Simulation summary

SrPbCl4 [R-3m], 1 + 1 superlattice by PET-OMat-S (machine-learned potential) -> formation energy from the elements -2.01 eV/atom
MoCr7 [I4/mmm] by SCAN+rVV10 -> V/N 11.7 Å³/atom